DFT results

At the r²SCAN level, Zn on Al's site next to interstitial H in alpha-Al2O3 [R-3c] (in its lowest form at each charge) (remark: the supercell may bias an open shell's anisotropy; not checked against measurements) shows a slope of the formation energy with tensile biaxial strain in the (001) plane (charge +2, Fermi level at the valence band top) of -139 meV/%, a slope of the formation energy with tensile strain under uniaxial stress along [100] (charge +2, Fermi level at the valence band top, minimum over orientations) of -71 meV/% and a slope of the formation energy with tensile strain under uniaxial stress along [100] (charge +2, Fermi level at the valence band top, maximum over orientations) of -38 meV/%.
According to r²SCAN, the La–Li complex (La_Hf–Liᵢ) in m-hafnium oxide (lowest-energy configuration for each charge state) (remark: the supercell may bias an open shell's anisotropy; not checked against measurements) has a slope of the formation energy with tensile biaxial strain in the (001) plane (charge +1, Fermi level at the valence band top) of -255 meV/% and a slope of the formation energy with tensile strain under uniaxial stress along [100] (charge +1, Fermi level at the valence band top) of -62 meV/%.